Relaxed structures from a DFT study of these cases:
- perovskite CaTiO3 with 4 Sr for Ca and 4 Hf for Ti in 8 formula units; one quasi-random cell, stress-free
- perovskite SrHfO3; stress-free

They can include metastable forms, forms that only their symmetry keeps from distorting, and reference structures, such as a clean host or a free molecule. Many lattices were held, and may come from another functional. Learned potentials proposed many of the starting structures, and made any amorphous part.

A crystal, started in the perovskite structure (4 Ca, 4 Hf, 24 O, 4 Sr and 4 Ti atoms), loosely relaxed in PBEsol with the lattice free:
40
Lattice="7.9577 -0.007 0.0013 -0.007 7.888 0.002 0.0013 0.002 7.8572" pbc="T T T"
Sr 4.049 0.042 0.041
O 2.195 1.821 0.032
Sr 3.881 3.845 0.005
Ca 7.585 3.905 0.049
O 5.62 5.585 0.026
Ca 0.149 7.722 0.015
O 5.779 2.297 0.087
O 0.013 5.638 1.546
O 6.33 0.077 1.6
O 0.06 2.34 1.768
Ti 1.813 2.005 1.934
O 2.339 3.888 1.935
Ti 5.873 1.909 2.029
Hf 1.973 5.901 1.973
Hf 5.957 5.954 2.028
O 1.643 0.079 2.12
O 4.062 1.659 2.231
O 5.784 3.892 2.329
O 3.978 6.321 2.352
Ca 0.095 0.054 3.936
O 6.368 1.66 3.899
Ca 3.48 0.078 3.987
O 1.814 2.058 3.957
Sr 3.807 3.814 3.964
Sr 7.865 3.891 3.958
O 1.673 5.875 4.016
O 6.557 6.209 3.958
O 5.764 3.945 5.568
O 3.934 6.296 5.576
O 3.932 1.693 5.712
O 1.619 0.074 5.799
Hf 5.958 1.923 5.898
Hf 5.909 5.965 5.875
Ti 1.874 1.917 5.953
O 2.284 3.986 5.976
Ti 1.914 5.808 5.953
O 0.07 2.365 6.148
O 0.081 5.639 6.319
O 6.364 0.005 6.372
O 2.327 6.15 7.817

A crystal, started in the perovskite structure (4 Ca, 4 Hf, 24 O, 4 Sr and 4 Ti atoms), relaxed in PBEsol with the lattice free:
40
Lattice="7.9647 -0.0081 -0.0051 -0.0081 7.8957 0.0053 -0.0051 0.0053 7.8523" pbc="T T T"
Ca 0.121 0.333 0.008
O 5.794 2.268 0.043
O 6.353 0.075 1.572
O 0.028 5.499 1.61
O 0.108 2.283 1.661
Ti 1.886 2.03 1.913
O 2.377 3.867 1.895
Hf 1.965 5.918 1.901
Ti 5.858 1.952 2.001
Hf 6.004 5.99 1.974
O 1.665 0.051 2.062
O 4.064 1.633 2.198
O 5.783 3.871 2.289
O 4.007 6.272 2.307
O 6.416 1.675 3.846
Ca 3.498 0.043 3.941
Ca 0.117 0.103 3.881
O 1.807 2.018 3.914
Sr 7.895 3.936 3.9
Sr 3.814 3.978 3.934
O 6.581 6.23 3.916
O 1.752 5.807 3.966
O 5.79 3.936 5.527
O 3.978 6.244 5.527
O 3.946 1.632 5.651
Hf 5.953 1.926 5.825
Hf 5.96 5.977 5.84
O 1.634 7.861 5.759
Ti 1.95 2.076 5.906
O 2.295 3.881 5.929
Ti 1.864 5.998 5.909
O 0.086 2.247 6.176
O 0.102 5.534 6.208
O 6.371 0.004 6.332
Sr 4.059 0.04 7.84
O 2.238 1.789 7.842
Sr 3.905 3.9 7.811
Ca 7.591 3.919 7.848
O 5.688 5.565 7.841
O 2.391 6.054 7.762

A crystal, started in the perovskite structure (4 Ca, 4 Hf, 24 O, 4 Sr and 4 Ti atoms), relaxed in r2SCAN+rVV10 with the lattice free:
40
Lattice="7.9654 -0.0053 -0.0029 -0.0053 7.8993 0.0044 -0.0029 0.0044 7.865" pbc="T T T"
Ca 0.14 0.26 0
O 5.802 2.27 0.043
O 6.349 0.076 1.577
O 0.031 5.538 1.594
O 0.102 2.279 1.68
Ti 1.882 2.024 1.912
O 2.356 3.874 1.904
Hf 1.972 5.921 1.911
Ti 5.871 1.947 1.999
Hf 6.006 5.987 1.976
O 1.673 0.056 2.059
O 4.066 1.649 2.194
O 5.795 3.879 2.283
O 4.008 6.273 2.309
Ca 0.117 0.093 3.897
Ca 3.523 0.052 3.946
O 6.393 1.671 3.856
O 1.812 2.013 3.924
Sr 7.908 3.933 3.91
Sr 3.828 3.962 3.937
O 6.565 6.231 3.922
O 1.737 5.833 3.972
O 5.799 3.939 5.546
O 3.976 6.242 5.54
O 3.95 1.649 5.669
Hf 5.964 1.929 5.844
O 1.647 7.871 5.783
Ti 1.951 2.072 5.914
O 2.284 3.891 5.936
Ti 1.879 5.997 5.919
Hf 5.965 5.976 5.853
O 0.088 2.247 6.171
O 0.103 5.563 6.228
O 6.371 0.004 6.329
Sr 3.911 3.899 7.828
O 2.381 6.061 7.78
Sr 4.062 0.038 7.855
O 2.228 1.802 7.856
Ca 7.626 3.918 7.862
O 5.681 5.587 7.854

A crystal, started in the perovskite structure (4 Ca, 4 Hf, 24 O, 4 Sr and 4 Ti atoms), relaxed in LDA with the lattice free:
40
Lattice="7.8822 -0.0052 -0.0044 -0.0052 7.8191 0.0056 -0.0044 0.0056 7.7837" pbc="T T T"
Ca 0.135 0.341 0.009
O 5.726 2.254 0.044
O 6.293 0.079 1.546
O 0.097 2.266 1.641
O 0.028 5.424 1.591
Ti 1.875 2.01 1.897
O 2.363 3.831 1.881
Hf 1.946 5.861 1.88
O 1.635 0.055 2.036
Ti 5.808 1.934 1.982
Hf 5.945 5.933 1.96
O 4.013 1.613 2.182
O 5.72 3.835 2.281
O 3.966 6.224 2.302
Ca 0.134 0.097 3.849
O 6.365 1.652 3.811
Ca 3.448 0.044 3.905
O 1.783 1.997 3.878
Sr 3.774 3.94 3.9
Sr 7.818 3.898 3.867
O 1.724 5.769 3.931
O 6.536 6.178 3.884
O 5.727 3.9 5.47
O 3.931 6.189 5.47
O 3.899 1.614 5.595
O 1.614 7.799 5.714
Hf 5.895 1.905 5.77
Hf 5.903 5.923 5.789
Ti 1.931 2.046 5.854
O 2.271 3.857 5.869
Ti 1.855 5.929 5.859
O 0.083 2.231 6.132
O 0.101 5.472 6.162
O 6.309 0.005 6.304
Sr 3.86 3.86 7.736
O 2.387 6.002 7.692
Sr 4.031 0.044 7.779
O 2.221 1.774 7.772
Ca 7.498 3.878 7.777
O 5.624 5.502 7.775
